Calculated properties

Task: estimate the DFT-HSE06 result for Ag3NbSe3Te in R3m, rhombohedral.
Answer: volume 32 Å3/atom

Q: What does DFT-HSE06 give for Cu4La3S4Te4Y in P1, triclinic?
A: The volume is 23 Å3/atom.

Task: estimate the DFT-r2SCAN result for Sc2CoAs in Amm2.
Answer: volume 17 Å3/atom

Q: What does optB88-vdW give for Al10NbRu2TaTi2 in I4/mmm, tetragonal?
A: The volume is 16 Å3/atom.